Compound  Symmetry  System  Method  Remark  Result
KLiMg3O4  Cm  -  r2SCAN  -  ΔE_f -2.46 eV per atom
In3 V1 Zr2  #166  -  PET-OMat-S (machine-learned potential)  -  Hill shear modulus 51.41 GPa; Young's modulus E in the Hill approximation 128.0 GPa; elastic stiffness constant C11 136.2 GPa; elastic stiffness constant C12 40.66 GPa; elastic stiffness constant C13 62.20 GPa; elastic stiffness constant C33 158.0 GPa
Cu1 Ge1 Hf1 Si1  #129  -  PBEsol  -  elastic stiffness constant C33 202.5 GPa; elastic stiffness constant C44 108.3 GPa; Poisson's ratio (Voigt–Reuss–Hill average) 0.240; polycrystalline longitudinal sound velocity 5.254 km/s; transverse acoustic velocity v_T in polycrystalline form 3.074 km/s; elastic Debye temperature θ_D 408.5 K
Al1 Ga2 Ni2  #164  -  HSE12  -  lowest optical phonon frequency at Γ (imaginary shown as negative) 158.6 1/cm
Au1 Mg1 Pd1 Zn1  #216  -  PBEsol  -  density of states N(E) averaged over approximately E_F ± 0.2 eV 0.316 states/eV per atom; ⟨v_F⟩ 11.01 10⁵ m/s; Hill shear modulus 22.72 GPa; Young's modulus E in the Hill approximation 64.24 GPa; elastic stiffness constant C11 126.3 GPa; elastic stiffness constant C12 123.3 GPa
elemental gallium (Ga)  #63  at 12 GPa  HSE06  doubtful: it relaxed to a cell whose proportions differ from the given one's by over 8%  density of states N(E) averaged over approximately E_F ± 0.2 eV 0.283 states/eV per atom; ⟨v_F⟩ 18.15 10⁵ m/s
Ga1 In6 Sb7  #160  -  PET-MAD-S 1.6 (machine-learned potential)  -  bulk elastic modulus 44 GPa
Zr2Hf3Ir  R-3m  -  SevenNet-l3i5 (machine-learned potential)  without LO-TO splitting  maximum zone-center phonon frequency (no LO-TO splitting) 186 1/cm
Al1 Mo1 Pt1 W1  #216  on the lattice of WMoNiAl  HSE06  -  lowest optical phonon frequency at Γ (imaginary shown as negative) 156.9 1/cm
As3 Bi1 Tl4  #215  -  LDA  -  lowest optical phonon frequency at Γ (imaginary shown as negative) 19.08 1/cm
Si2 Sn1  #141  on the lattice of GeSi2  HSE06  doubtful  calculated min. direct gap 0.341 eV
lead hafnium oxide (PbHfO3)  #12  -  r2SCAN  -  highest phonon frequency at q = 0 for the cell used in the calculation 632.5 1/cm